Computed values

r2SCAN+rVV10 gives C14H11ErN2O11 (P-1) a second-order elastic constant C11 of 120 GPa, a second-order elastic constant C12 of 17.4 GPa, a second-order elastic constant C13 of 25.9 GPa, a second-order elastic constant C22 of 46.9 GPa, a second-order elastic constant C23 of 16.0 GPa and a second-order elastic constant C33 of 37.1 GPa.
r2SCAN gives Ba2AgRuO6 (Pmmn) a principal EFG component Vzz at the Ba site of -7.21 ×10²¹ V/m², a Ba quadrupolar asymmetry parameter ηQ of 0.88, a Ba NQCC (absolute value) of 41.1 MHz, a frequency of the uppermost Ba NQR line of 23.1 MHz, a principal EFG component Vzz at the Ru site of 8.36 ×10²¹ V/m² and a Ru quadrupolar asymmetry parameter ηQ of 0.14.